Simulation summary

According to MS0, triclinic V<sub>3</sub>Cr<sub>6</sub>Mo<sub>3</sub>Ge<sub>4</sub> in P1, No. 1 (remark: doubtful: it includes the strain energy of another functional's geometry) has a formation energy referenced to the R32 phases of Cr<sub>3</sub>Mo<sub>3</sub>Ge<sub>2</sub> and V<sub>3</sub>Cr<sub>3</sub>Ge<sub>2</sub> of -3.848 meV atom⁻¹.